Task: estimate the PBEsol+DMFT result for NiPtF6 [R-3, rhombohedral].
Answer: largest lasting moment of a d shell in the paramagnet 1.916 μB and largest instantaneous moment of a d shell 1.940 μB

Task: estimate the PBEsol+DMFT result for Ca2NbO4 [I4/mmm, tetragonal].
Answer: largest lasting moment of a d shell in the paramagnet 0.333 μB, largest instantaneous moment of a d shell 1.489 μB and mass enhancement of the quasiparticles 1.358

Task: estimate the PBEsol+DMFT result for TiGeO4 [I4_1/a, tetragonal].
Answer: largest lasting moment of a d shell in the paramagnet 0.000 μB and largest instantaneous moment of a d shell 1.155 μB

Task: estimate the PBEsol+DMFT result for Mg2ZnY2Mn [I4mm, tetragonal].
Answer: largest lasting moment of a d shell in the paramagnet 3.518 μB and largest instantaneous moment of a d shell 3.625 μB

Task: estimate the PBEsol+DMFT result for Hg2MnZnS2Se2 [P1].
Answer: largest lasting moment of a d shell in the paramagnet 4.791 μB and largest instantaneous moment of a d shell 4.813 μB

Task: estimate the PBEsol+DMFT result for Ni4Zn3Al [I4/mmm, tetragonal] (P = 5 GPa).
Answer: largest lasting moment of a d shell in the paramagnet 0.036 μB, largest instantaneous moment of a d shell 0.916 μB and mass enhancement of the quasiparticles 1.206

Task: estimate the PBEsol+DMFT result for Ni8AgAu [P2/m].
Answer: largest lasting moment of a d shell in the paramagnet 0.412 μB, largest instantaneous moment of a d shell 1.044 μB and mass enhancement of the quasiparticles 2.688

Task: estimate the PBEsol+DMFT result for BaMnAs [P4/nmm, tetragonal] (at the lattice parameters of BaMnP).
Answer: largest lasting moment of a d shell in the paramagnet 2.211 μB and largest instantaneous moment of a d shell 2.775 μB

Q: What does PBEsol+DMFT give for Sc2MoB6 [P6/mmm]?
A: The largest lasting moment of a d shell in the paramagnet is 0.139 μB, the largest instantaneous moment of a d shell is 1.731 μB and the mass enhancement of the quasiparticles is 1.103.

Q: What does PBEsol+DMFT give for NbWGe2Si2 [P4mm]?
A: The largest lasting moment of a d shell in the paramagnet is 0.057 μB, the largest instantaneous moment of a d shell is 1.716 μB and the mass enhancement of the quasiparticles is 1.039.

Q: What does PBEsol+DMFT give for Mn3Ge [I4/mmm, tetragonal] (+1% (100) biaxial strain) (remark: not the ground state)?
A: The largest lasting moment of a d shell in the paramagnet is 2.021 μB and the largest instantaneous moment of a d shell is 2.637 μB.

Task: estimate the PBEsol+DMFT result for TiTaN [P4/nmm, tetragonal].
Answer: largest lasting moment of a d shell in the paramagnet 0.079 μB, largest instantaneous moment of a d shell 1.458 μB and mass enhancement of the quasiparticles 1.065

Task: estimate the PBEsol+DMFT result for CoP [Pnma].
Answer: largest lasting moment of a d shell in the paramagnet 0.099 μB, largest instantaneous moment of a d shell 1.344 μB and mass enhancement of the quasiparticles 1.260

Task: estimate the PBEsol+DMFT result for Mn2FeIn [F-43m] (remark: not the ground state).
Answer: largest lasting moment of a d shell in the paramagnet 3.216 μB and largest instantaneous moment of a d shell 3.456 μB

Q: What does PBEsol+DMFT give for CaRuO4 [I41/a] (+1% biaxial strain in the (001) plane, other dimensions held)?
A: The largest lasting moment of a d shell in the paramagnet is 1.242 μB and the largest instantaneous moment of a d shell is 1.933 μB.

Q: What does PBEsol+DMFT give for Ti3Au [P4/mmm, tetragonal] (+2% (001) biaxial strain)?
A: The largest lasting moment of a d shell in the paramagnet is 0.192 μB, the largest instantaneous moment of a d shell is 1.683 μB and the mass enhancement of the quasiparticles is 1.217.

Q: What does PBEsol+DMFT give for NaRhSe2 [P-3m1, trigonal]?
A: The largest lasting moment of a d shell in the paramagnet is 0.018 μB and the largest instantaneous moment of a d shell is 1.165 μB.

Task: estimate the PBEsol+DMFT result for Ti3Pb [Cmcm, orthorhombic].
Answer: largest lasting moment of a d shell in the paramagnet 0.306 μB, largest instantaneous moment of a d shell 1.706 μB and mass enhancement of the quasiparticles 1.344

Task: estimate the PBEsol+DMFT result for Ti4RhAg [P4/mmm, tetragonal].
Answer: largest lasting moment of a d shell in the paramagnet 0.104 μB, largest instantaneous moment of a d shell 1.678 μB and mass enhancement of the quasiparticles 1.157

Task: estimate the PBEsol+DMFT result for Hf4Fe [I4/m, tetragonal] (P = 6 GPa).
Answer: largest lasting moment of a d shell in the paramagnet 0.383 μB, largest instantaneous moment of a d shell 1.706 μB and mass enhancement of the quasiparticles 1.188

Task: estimate the PBEsol+DMFT result for Ru2AlP [P4/mmm].
Answer: largest lasting moment of a d shell in the paramagnet 0.048 μB, largest instantaneous moment of a d shell 1.432 μB and mass enhancement of the quasiparticles 1.081

Task: estimate the PBEsol+DMFT result for MgRh2Si [Fm-3m, cubic].
Answer: largest lasting moment of a d shell in the paramagnet 0.048 μB, largest instantaneous moment of a d shell 1.090 μB and mass enhancement of the quasiparticles 1.075

Q: What does PBEsol+DMFT give for TiTaNbIr [F-43m]?
A: The largest lasting moment of a d shell in the paramagnet is 0.163 μB, the largest instantaneous moment of a d shell is 1.727 μB and the mass enhancement of the quasiparticles is 1.100.

Q: What does PBEsol+DMFT give for Zr2VAlN2 [Imm2, orthorhombic] (at the lattice parameters of Ti2VAlN2)?
A: The largest lasting moment of a d shell in the paramagnet is 0.317 μB, the largest instantaneous moment of a d shell is 1.836 μB and the mass enhancement of the quasiparticles is 1.196.

Q: What does PBEsol+DMFT give for Hf3TiCN3 [P3m1]?
A: The largest lasting moment of a d shell in the paramagnet is 0.069 μB, the largest instantaneous moment of a d shell is 1.390 μB and the mass enhancement of the quasiparticles is 1.050.

Task: estimate the PBEsol+DMFT result for VSe4 [P4/mcc].
Answer: largest lasting moment of a d shell in the paramagnet 0.336 μB, largest instantaneous moment of a d shell 1.861 μB and mass enhancement of the quasiparticles 1.375

Task: estimate the PBEsol+DMFT result for Ta2NbW3 [Cmmm, orthorhombic].
Answer: largest lasting moment of a d shell in the paramagnet 0.061 μB, largest instantaneous moment of a d shell 1.711 μB and mass enhancement of the quasiparticles 1.016

Task: estimate the PBEsol+DMFT result for Co3RuPd4Si4 [I-42m, tetragonal].
Answer: largest lasting moment of a d shell in the paramagnet 0.503 μB, largest instantaneous moment of a d shell 1.458 μB and mass enhancement of the quasiparticles 1.533

Q: What does PBEsol+DMFT give for HfRhAs [F-43m, cubic] (at the lattice parameters of TiRhAs)?
A: The largest lasting moment of a d shell in the paramagnet is 0.000 μB and the largest instantaneous moment of a d shell is 1.182 μB.

Q: What does PBEsol+DMFT give for CoNiAgCu [Pmm2, orthorhombic]?
A: The largest lasting moment of a d shell in the paramagnet is 1.459 μB, the largest instantaneous moment of a d shell is 1.792 μB and the mass enhancement of the quasiparticles is 4.696.

Q: What does PBEsol+DMFT give for ZrNb2ReS8 [P3m1, trigonal] (+0.8% (0001) biaxial strain)?
A: The largest lasting moment of a d shell in the paramagnet is 0.286 μB, the largest instantaneous moment of a d shell is 1.700 μB and the mass enhancement of the quasiparticles is 1.164.

Q: What does PBEsol+DMFT give for LaTi2CoIr [Cmcm, orthorhombic]?
A: The largest lasting moment of a d shell in the paramagnet is 0.129 μB, the largest instantaneous moment of a d shell is 1.609 μB and the mass enhancement of the quasiparticles is 1.136.